Calculated properties

When the gas-phase reaction SiH3(OMe) → SiH2(OMe) + H is calculated with PBE0-D3(BJ), the Si-H bond length to the leaving ligand in the reactant is 1.489 Å, the total Wiberg-Mayer bond index to the leaving ligand is 0.91, the relaxed force constant (1/compliance constant) of the scissile bond is 276 N/m, the q_Bader(LG), reactant (LG = leaving group) is -0.68 e and the unrelaxed electronic dissociation energy is 385 kJ/mol.